DFT results

When an O atom (of a hydroxyl; neighbours Zn at 2.07 Å (which has 4 O), In at 2.17 Å (6 O), In at 2.29 Å (6 O); H at 0.991 Å; 0.99 Å from the defect) at interstitial H (charge -1; as a hydroxyl; nearest metals In at 2.5 Å, In at 2.5 Å, In at 2.8 Å, Zn at 2.8 Å and In at 3.0 Å) in amorphous InGaZnO4 (cooled at 270 K/ps) is calculated with r²SCAN (remark: not checked against measurements; a learned potential made the glass; metals trap two of the electrons, and in HSE06 such forms are almost never as stable as charge +1; without the cell's charged background, about 0.2 eV higher per unit of positive charge; with the core hole its sign may differ), the initial-state O 1s binding-energy shift (relative to its element's mean in the defect-free film) is 0.70 eV and the initial-state O 1s binding-energy shift (relative to the same atom without the defect) is 0.76 eV.